{"formula": "SrBaAsI", "sg": "P3̄m1, No. 164", "xc": "r2SCAN", "volumetric mass density [g/cm^3]": 4.51, "decomposition energy (negative if stable) [meV/atom]": 13, "crystal binding energy relative to isolated atoms [eV per atom]": 3.71}
{"formula": "Ni₃Fe₅Y₂B₂", "sg": "P6mm, No. 183", "xc": "r2SCAN", "volumetric mass density [g/cm^3]": 7.03, "decomposition energy (negative if stable) [meV/atom]": 21, "crystal binding energy relative to isolated atoms [eV per atom]": 5.11, "total DOS at the Fermi energy [per eV per atom]": 0.39}
{"formula": "strontium oxide (SrO)", "sg": "P6₃/mmc, No. 194", "xc": "HSE06", "computed min. direct gap [eV]": 4.53, "expt.": "SrO (NaCl structure, Fm-3m): smallest direct gap = 5.79 eV (2 K, at X)"}
{"formula": "MnCsSb₂", "sg": "I4/mmm, No. 139", "xc": "r2SCAN", "maximum local magnetic moment [μB]": 4.08, "J_s [T]": 0.00, "absolute value of the spin polarization at E_F [%]": 0.0, "energy by which FM order is favored over the best competing order [meV per magnetic atom]": -128}